DFT results

Formula  Symmetry  System  Theory  Remark  Energy of formation [eV/atom]
ordered Ge$_{0.125}$Si$_{0.875}$  Cm  input geometry with Cm symmetry  DFT (PBE)  doubtful: it includes the strain energy of another functional's geometry  0.01